First-principles data

formula	symmetry	case	method	remark	result
V2AlC	P63/mmc	Sn migration by the vacancy mechanism, on Al's site, paired with a vacancy of Al	optB86b-vdW on r2SCAN geometries	the same calculation in r2SCAN missed its lab check	extrinsic diffusion activation energy (fixed vacancy concentration) 0.44 eV
OH-terminated α-cristobalite SiO2(101) bearing 4.9 single Si–OH groups per square nanometer	-	C atom (in C2H4Ga; bonded to 2 H, C and Ga; one of 2 alike) of the adsorbed product of the step O-GaEt2* → O-Ga(CH2CH2)* + C2H6 (earlier: GaEt3 binds at O-H and loses Et as C2H6), surface coverage 0.61 nm⁻²	r2SCAN on r2SCAN+rVV10 geometries	the product may have lower forms	C Bader charge (ground state) -0.49 e; Bader charge of C with the core hole (hole charge included) -1.16 e; number of electrons gained by the adsorbate on core-hole formation from Bader analysis, which overestimates the charge transfer 0.18; full span of initial-state C 1s XPS shifts within the set of like atoms (highest − lowest) 0.14 eV
the aqueous equilibrium [Cd(H2O)7]²⁺ + Br⁻ ⇌ [CdBr(H2O)5]⁺ + 2 H2O	-	-	LC-ωPBE-D3(BJ)/SMD//B3LYP-D4 with no outer waters	the same calculation in ωB97M-V/SMD missed its lab check; the method's mean absolute error on like measurements is 10.4 log units	common logarithm of the equilibrium binding constant at 25 °C 12.0
amorphous gallium zinc oxide with an atomic Ga:Zn ratio of 1:2	-	O atom (bonded to 1 Ga and 2 Zn; 3.45 Å from the defect) at an O vacancy with one H 2.1 Å away (charge +1; as H on metal; the missing O was bonded to 3 Ga; the metals nearest to the vacant site are Ga at 1.9 Å, Ga at 2.2 Å, Ga at 2.4 Å, Zn at 2.6 Å and Zn at 2.7 Å)	DFT-r2SCAN	not checked against measurements; a learned potential made the glass; without the cell's charged background, about 0.2 eV higher per unit of positive charge; with the core hole its sign may differ	initial-state ΔBE(O 1s) vs. the O mean in the defect-free film -0.31 eV; O 1s binding energy shift in the initial-state approximation, relative to the same atom without the defect -0.30 eV
first intermediate in the aqueous cleavage of the Si-O bond of SiF3-OSi(OSiH3)3 (a cluster model of SiO2) by water (helped by H3PO4)	-	3 further explicit waters, etchant at 1 mol/L, associative path; at this point: adduct	ωB97M-V/SMD//B3LYP-D4	-	Wiberg bond index of the Si–O bond to the leaving group 0.69; IAO atomic charge at the Si centre 2.03 e; IAO-derived partial atomic charge on the O being displaced -1.02 e
amorphous indium gallium oxide with an atomic In:Ga ratio of 2:1	-	O atom (bonded to 4 In; 3.48 Å from the defect) at interstitial H (charge -1; as H on metal; nearest metals In at 1.8 Å, In at 1.9 Å, In at 2.9 Å, In at 3.0 Å and Ga at 3.7 Å)	DFT-r2SCAN	not checked against measurements; a learned potential made the glass; usually not the lowest form at this charge; without the cell's charged background, about 0.2 eV higher per unit of positive charge; with the core hole its sign may differ	initial-state ΔBE(O 1s) vs. the O mean in the defect-free film 0.01 eV; O 1s binding energy shift in the initial-state approximation, relative to the same atom without the defect 0.00 eV
transition state of the gas-phase ligand exchange Sb(N(CH3)2)3 + BH3 → SbH(N(CH3)2)2 + BH2N(CH3)2	-	on the singlet surface	ωB97X-D3(BJ)	-	imag. freq. (abs. value) 107 cm⁻¹; Sb···B separation in the additional bonding contact between the reactants 2.70 Å; order of the additional antimony-boron bond between the two reacting species from Mayer analysis 0.23; total Hirshfeld charge of the reactant 1 fragment 0.18 e
amorphous In-Ga-Zn oxide (In:Ga:Zn = 1:1:4)	-	Zn atom (bonded to 4 O; 3.29 Å from the defect) at interstitial H (charge -1; as a hydroxyl; nearest metals Zn at 2.5 Å, Zn at 2.5 Å, Zn at 2.5 Å, Zn at 2.8 Å and Ga at 3.2 Å)	LAK on r2SCAN geometries	such values missed their lab check; a learned potential made the glass; it may ionize in a larger cell; metals trap two of the electrons, and in HSE06 such forms are almost never as stable as charge +1	⁶⁷Zn NQCC (C_Q) 18.9 MHz
second transition state in the aqueous cleavage of the Si-O bond of Si(OH)2-O in the ring Si(OH)2O(SiH2O)3 (a cluster model of SiO2) by OH⁻ with N(CH3)4⁺	-	3 further explicit waters, etchant at 1 mol/L, its parts already together, associative path; at this point: Si-O breaks	B3LYP-D4/C-PCM	-	Si–O distance to the leaving group 2.294 Å; unsigned wavenumber of the imaginary mode 201 cm⁻¹
aqueous-phase [Y(C2H4O7P2)(H2O)4]−	-	capped trigonal prismatic, singlet, ligand bound by 3 phosphoryl O, protonated at alcohol O; ligand, in any protonation state: 1-hydroxyethane-1,1-diphosphonate	B3LYP-D4/C-PCM with no outer waters	-	length of the O–H bond to the most positive H atom 0.971 Å; zero point energy EZP 474.0 kJ mol⁻¹; coordination number of Y 7
Pb2ZrTiO6	R3m	interstitial Co	r2SCAN with HSE06 band edges	a lower state may be missing; less sure for a partly filled d or f shell; the host's gap is unsure	charge-state transition level (+5/+3) referenced to the VBM 0.57 eV; charge-state transition level (+5/+3) under the CBM 3.31 eV; charge-state transition level (+3/+2) referenced to the VBM 1.39 eV; charge-state transition level (+3/+2) under the CBM 2.49 eV; charge-state transition level (+2/+1) referenced to the VBM 2.38 eV; charge-state transition level (+2/+1) under the CBM 1.50 eV
zinc-blende gallium(III) arsenide	-	Cu–Si defect pair (Cu(Ga)–Si(Ga)), charge -1, Cs symmetry, local vibrational mode: the highest of 3	HSE06 at r2SCAN's lattice	-	harmonic vibrational frequency (64-site supercell, single k-point) 393 cm⁻¹
tantalum disilicide	P6222	substitutional Cr on the Ta site (Cr(Ta))	DFT-r2SCAN	-	net Bader charge of chromium 0.62 e; atomic magnetic moment of chromium 1.53 Bohr magnetons; relaxation volume ΔV_rel -5.8 Å^3; closest Cr-Si contact 2.54 Å; closest Cr-Ta contact 3.24 Å
bare Ru(0001)	-	band of the antisymmetric Ru-O stretch of O bonded to C and three Ru (mixed with the skeletal bend at Ru bonded to O and 9 Ru; 2 modes per cell) at the reacting site before the step OMe* → O* + CH3* (earlier: OMe is adsorbed alone), 1.0 nm² cell	DFT-PBEsol	-	d_avg of the bonds involved in the stretching mode 2.137 Å
TaC	Fm-3m	Pd migration by the vacancy mechanism, on C's site, paired with a vacancy of C, rich limits set by the pure elements or spontaneous vacancies, ignoring other compounds	RPBE on r2SCAN geometries	the same calculation in r2SCAN missed its lab check; diffusion in real samples may be far faster	Ta-rich activation energy for diffusion via equilibrium vacancies 2.93 eV; C-rich activation energy for diffusion via equilibrium vacancies 3.35 eV
scandium trialuminide	Pm-3m	randomly placed Ta atoms on Sc sites, Sc-site fraction 48%, overall site fraction 12.0/100	r2SCAN on PBEsol geometries	-	approximate percentage of the projected density of states at EF on Sc atoms 26 %; approximate percentage of the projected density of states at EF on Al atoms 20 %; approximate percentage of the projected density of states at EF on Ta atoms 54 %